First-principles data

interstitial S solute at the asymmetric 52.2° Σ75 (3 -4 0)/(2 -11 10) boundary in fcc Cu, ML-potential energy ranking 3 of 62 (1 = lowest energy), solute loading 1.04 atoms per nm² by r2SCAN (remark: not checked against measurements) => ΔE_seg (reference: solute at its most stable site in bulk Cu, negative = favourable) -1.06 eV